Formula, Symmetry, System, Theory, Volume [Å³ per atom]
Mg12Pt11Zn4, R-3m, spin-restricted, r2SCAN, 16.3